formula & space group & system & functional & remark & result \\
\hline
amorphous InGaZnO4 (cooled at 270 K/ps) & - & O atom (bonded to 3 Ga; 2.55 Å from the defect) at interstitial H (charge +1; as a hydroxyl; nearest metals Zn at 2.2 Å, Ga at 2.4 Å, Zn at 2.6 Å, Zn at 2.7 Å and In at 2.7 Å) & r²SCAN & such values missed their lab check; a learned potential made the glass & ¹⁷O quadrupolar coupling constant C_Q 4.27 MHz; asymmetry η_Q of the quadrupole coupling tensor 0.76 \\
the aqueous half-reaction [Co(SO4)(H2O)5]⁺ + e⁻ ⇌ [Co(SO4)(H2O)5] & - & ligand, in any protonation state: sulfate & LC-ωPBE-D3(BJ)/SMD//B3LYP-D4 with no outer waters and a literature proton hydration energy & the same calculation in ωB97M-V/SMD missed its lab check; the method's mean absolute error on like measurements is 0.44 V & E° vs SHE 2.17 V \\
gaseous GaPhCl2⁻ & - & doublet, anion of: dichloro(phenyl)gallium & ωB97X-D3(BJ) & - & zero-point energy 2.522 eV \\
gaseous Ti(C5Me5)(OMe) & - & name: methoxo(pentamethylcyclopentadienyl)titanium & ωB97M-V//ωB97X-D3(BJ) & - & ΔE_relax (cation, neutral geometry → cation geometry) -0.11 eV \\
aqueous [Au(NH3)2(OH)(H2O)]²⁺ & - & square planar, singlet & ωB97M-V/SMD//B3LYP-D4 with no outer waters & - & Wiberg bond index (WBI) for Au–N(ammonia) 0.43; WBO(Au–OH) 0.60; Au–OH₂ bond order (Wiberg) 0.27 \\
C diffusion along the Σ7(321)[-111] STGB in fcc Rh & - & - & GGA-PBEsol & the same calculation in r2SCAN missed its lab check & energy penalty for substitutional occupancy by C relative to its most stable state there 0.75 eV; energy of the C interstitial relative to the lowest-energy C configuration there 0.00 eV \\
a-InGaZnO (In:Ga:Zn = 10:1:1) & - & O atom (of those within 4 Å) whose 1s level changes most at an O vacancy holding one H (charge +1) & LAK on r2SCAN geometries & such values missed their lab check; a learned potential made the glass & mean absolute nuclear quadrupole coupling constant C_Q of oxygen-17 across 12 sites 2.52 MHz; smallest absolute ¹⁷O quadrupole coupling constant C_Q among 12 sites 1.21 MHz; 12-site maximum of the magnitude of C_Q = eQV_zz/h for O-17 5.08 MHz; 1σ scatter of absolute ¹⁷O C_Q values over 12 sites 1.29 MHz; size of the quadrupole coupling C_Q of ¹⁷O (mean over the 3 sites where it's bonded to 3 In) 3.77 MHz; size of the quadrupole coupling C_Q of ¹⁷O (mean over the 3 sites where it's bonded to 4 In) 2.10 MHz \\
aluminum arsenide & - & W substituting for Al (WAl), charge +1, 2 unpaired electrons, no free-carrier scattering, 1e20 defects/cm³ & PBEsol (partly with r2SCAN force constants) + T-matrix and Boltzmann transport & the same calculation in r2SCAN missed its lab check on dopants that give free carriers; leaves out scattering by the defect's spin or reorientation & LTC at 300 K with the defect modelled solely by its mass difference ΔM 27.4 W/mK \\
polar orthorhombic (Pca21) ZrO2 with Ti on 9.38% of the cation sites & - & stress-free, one quasi-random Zr29Ti3O64 cell, uniform polarization reversal with the polar and spacer layers swapping roles & HSE06 on r2SCAN+rVV10 geometries & not checked against measurements; the band's highest image may be no saddle; may be too low, as this method's own top may lie elsewhere; another path to the same state is lower & ferroelectric switching barrier 16.0 meV per formula unit \\
CH adsorbed on Si-terminated tetragonal MoSi2(112) & - & 1.24 nm² cell & RPBE//rev-vdW-DF2 & not checked against measurements & adsorbate formation energy averaged over the layer, 0.8 nm⁻², with chemical potentials set by CH4(g) and H2(g) 1.18 eV; adsorbate formation energy averaged over the layer, 3.2 nm⁻², with chemical potentials set by CH4(g) and H2(g) 1.32 eV; adsorbate formation energy averaged over the layer, 9.7 nm⁻², with chemical potentials set by CH4(g) and H2(g) 1.71 eV \\
the transition state for diffusion of H into the Ir(111) surface & - & 1.7 H atoms/nm², between its most stable site on the surface and that up to 2.15 Å deep & rev-vdW-DF2 & - & H vib. freq. (fixed host, lower of 2 modes ⊥ to path) 1075 1/cm; frozen-host vibration frequency of the hydrogen atom for the harder of its two modes transverse to the path 1706 1/cm \\
a-InGaZnO (In:Ga:Zn = 2:2:1) & - & O atom (bonded to 1 In, 1 Ga and 1 Zn at 1.85 to 2.01 Å), defect-free, quenched sample 7 & LAK on r2SCAN geometries & such values missed their lab check; a learned potential made the glass & ¹⁷O quadrupolar coupling constant C_Q 4.54 MHz \\
the gas-phase dissociative electron attachment e⁻ + OiPr → MeCHO + CH3⁻ & - & parent molecule: isopropoxyl radical & ωB97M-V//ωB97X-D3(BJ) & not checked against measurements & thermodynamic threshold energy at 0 K 0.24 eV \\
reactant complex of the gas-phase ligand exchange TiCpCl3 + AlH3 → TiHCpCl2 + AlH2Cl & - & singlet & PW6B95-D3(BJ)//ωB97X-D3(BJ) & not checked against measurements & enthalpy relative to the separated reactants at 298 K -53.3 kJ/mol \\
clean Si(001)-(2×1) apart from the reaction site & - & reaction C(CH3)3* → H* + CH2C(CH3)2(g) (β-hydride elimination; the group's β H atom goes to a surface Si atom that is two bonds from its site) at the two atoms of one dimer (Si-C(CH3)3 and Si-H), 2.36 nm² cell & RPBE//r2SCAN+rVV10 & not checked against measurements; a state with two lone dangling bonds may have a lower, spin-polarized form & forward reaction barrier, E_a,fwd 1.89 eV; reverse barrier from the adsorbed products 1.11 eV; max(E_j − E_i) over all states i and later states j of the reaction path, including the desorbed state 1.89 eV \\
amorphous Ga-Zn oxide (Ga:Zn = 1:1) & - & Zn atom (bonded to 4 O; 2.65 Å from the defect) at an O vacancy holding one H (charge +1; as H on metal; the missing O was bonded to 1 Ga and 3 Zn; nearest metals Zn at 1.7 Å, Zn at 1.8 Å, Zn at 2.6 Å, Ga at 3.2 Å and Ga at 3.2 Å) & LAK on r2SCAN geometries & such values missed their lab check; a learned potential made the glass; includes a lasting rearrangement of the glass & C_Q(⁶⁷Zn) 29.2 MHz \\
Cu2O(100) with 5.6×10¹⁴ cm⁻² bridging OH (copper native oxide model) & - & (1,3-cyclohexadiene)(p-cymene)ruthenium adsorbed, 1.43 nm² cell & transition-state theory on optB88-vdW//r2SCAN+rVV10 & not checked against measurements; crowded by its periodic images & E_a(molecular desorption, 250 °C) in the Arrhenius rate law 1.24 eV; decadic logarithm of the molecular desorption rate constant in s⁻¹ at 150 °C 3.4; decadic logarithm of the molecular desorption rate constant in s⁻¹ at 250 °C 6.3; decadic logarithm of the molecular desorption rate constant in s⁻¹ at 350 °C 8.2; decadic logarithm of the molecular desorption rate constant in s⁻¹ at 450 °C 9.5 \\
bare Ru(0001) & - & reaction HfCl4 → HfCl3* + Cl* at a full inhibitor layer of diethyl disulfide (bound by Et2S2 → 2 C2H5S*; 2.5 per nm²), 1.57 nm² cell, gas at 10 Pa & transition-state theory on optB88-vdW//r2SCAN+rVV10 & not checked against measurements; the inhibitors move aside, over an unknown barrier; the top may be a constrained point on the way into the layer; with estimated vibrations & E_a(from adsorbed state, 250 °C) in the Arrhenius rate law 0.70 eV; log10 of the rate constant from the adsorbed state in s⁻¹ at 250 °C 6.3; log10 of the rate constant of the reverse reaction in s⁻¹ at 250 °C 1.7; log10(r_fwd / s⁻¹) per site at 250 °C, reverse reaction neglected -1.6 \\
Hf0.5Zr0.5O2 (polar orthorhombic Pca2₁) doped with Sr on 3.12% of the cation sublattice and charge-balanced by vacancies on 1.56% of O sites & - & (111) film at +2% biaxial strain, one quasi-random Zr16Hf15SrO63 cell & LDA & not checked against measurements & ⟨ε^S⟩, static relative permittivity 25.4; clamped out-of-plane dielectric constant of the film (static) 24.6; tr(ε_∞)/3 5.26; static dielectric constant along the long a axis at fixed strain 21.8; ε_22^S (static) 27.1; κ along the polar axis c (static, fixed strain) 27.3 \\
solid Rh(C12H21Si)(C2H4)2 (C12H21Si has SMILES Cc1c(C)c([Si](C)(C)C)[c-](C)c1C) & - & molecular crystal, space group P-1, 2 formula units per primitive cell & rev-vdW-DF2 & this method missed its lab check on differences between like compounds; this functional's sublimation energies depend on the pseudopotentials & sublimation energy excluding zero-point and thermal contributions 114.0 kJ/mol; sublimation enthalpy at 298 K from the static energy with a −2RT correction 109.1 kJ/mol; ΔE (crystal → unrelaxed gas-phase molecules) 119.1 kJ/mol; energy change on relaxing an isolated molecule from its crystal geometry -5.0 kJ/mol \\
the reaction Al(CH3)2* + ScBr3* → Al(CH3)2Br* + ScBr2* on Al/Sc-terminated Al3Sc(111) & - & - & RPBE//rev-vdW-DF2 & this method puts whole depositions too far uphill & reaction energy at infinite separation of the adsorbed species 0.82 eV \\
bare RuAl(110) & - & C atom (bonded to H, 2 C and Ru; one of 3 alike) of intact adsorbed (2,4-dimethylpentadienyl)(ethylcyclopentadienyl)ruthenium, coverage 1.00 per nm² & PBEsol ΔSCF on r2SCAN+rVV10 geometries & its lab check passed, but had no case like this; partly dissociated, with a bond stretched by over 18% & C 1s binding energy (referenced to the Fermi level, calibrated to one measured line) 284.21 eV \\
1,3-cyclohexadiene adsorbed on α-cristobalite SiO2(101) with 4.9 single silanols per nm² & - & coverage 0.61 per nm², intact & RPBE-D3//r2SCAN+rVV10 & the same calculation in r2SCAN+rVV10 missed its lab check & electronic adsorption energy ΔE_ads, exothermic negative -0.57 eV \\
dissociation of adsorbed CH3CHCH into adsorbed CH3CCH and H on Co(0001) & - & - & rev-vdW-DF2 & not checked against measurements & reaction energy at infinite separation of the adsorbed species -0.74 eV \\
HCl adsorbed on fluorinated α-Al2O3(0001) with 5.1 terminal F and 5.1 bridging F per nm² & - & coverage 0.73 per nm², intact & rev-vdW-DF2//r2SCAN+rVV10 & not checked against measurements & electronic adsorption energy ΔE_ads, exothermic negative -0.34 eV \\
Mo & Im-3m & C-C pair (interstitial C), 108-site supercell & RPBE on rescaled r2SCAN geometries & not checked against measurements; the interaction reaches far, so further shells and periodic images may matter; only an order of magnitude, with no vibrational entropy & log10 of the equilibrium association constant K = [XY]/([X][Y]) in dilute solution at 100 °C (pair and free-solute concentrations per host atom) 4.7; log10 of the equilibrium association constant K = [XY]/([X][Y]) in dilute solution at 400 °C (pair and free-solute concentrations per host atom) 2.8 \\
aqueous cleavage of the Si-N bond of Si(NH2)3-NHSiH3 (a cluster model of silicon nitride) by H2O2 (keeping its O-O bond) & - & 3 further explicit waters, etchant at 1 mol/L, associative path & PBE0-D3(BJ)/SMD//B3LYP-D4 & this method missed its lab check; the change with temperature is unreliable; ωB97M-V's Si-N barriers are far below those from measured etch rates & log10(k_Eyring/s⁻¹) per bond at 80 °C with 1 mol/L etchant 3.7 \\
O-deficient, Cd-doped monoclinic Hf0.5Zr0.5O2 (P21/c), 9.38% of cation sites holding Cd and 4.69% of O sites empty for charge neutrality & - & stress-free, one quasi-random Zr15Hf14Cd3O61 cell & r²SCAN & not checked against measurements; the polar phase is strongly distorted; a more distorted form of the stress-free polar phase is lower & energy relative to the polar o-phase (Pca2_1) -40.1 meV per formula unit \\
Hf0.5Zr0.5O2 in the polar orthorhombic phase (space group Pca2_1, No. 29) with uncompensated V_O on 3.12% of O sites & - & (001) film at +2% biaxial strain, one quasi-random Hf16Zr16O62 cell, single domain, axis 1 the long one and 3 along the polarization as counted from fluorite & LDA & not checked against measurements & elastic stiffness constant C44 87 GPa; elastic stiffness constant C55 87 GPa; elastic stiffness constant C66 120 GPa \\
Al & Fm-3m & free-standing 5.07 nm thick (111) film, 22 atomic layers & PBEsol on rescaled r2SCAN geometries & not checked against measurements & energy per atom relative to the bulk crystal at 0 K 0.038 eV/atom; surface excess energy based on nominal area at 0 K 0.96 J/m2 \\
TiN(111), with a full layer of O in the places of the next N, and H on one O in three & - & reaction OH* + Hacac → acac* + H2O (Hacac = acetylacetone (enol)), 0.93 nm² cell & r2SCAN+rVV10 & - & transition-state Bader charge of the reacting H atom 0.64 e \\
polar orthorhombic (Pca21) HfO2 with Y on 6.25% of the cation sites, Si on 3.12% of the cation sites and compensating vacancies on 1.56% of the O sites & - & stress-free, one quasi-random Hf29Y2SiO63 cell & r2SCAN+rVV10 & not checked against measurements & cell parameter a 5.238 Å; cell length b 5.037 Å; c-axis length 5.067 Å \\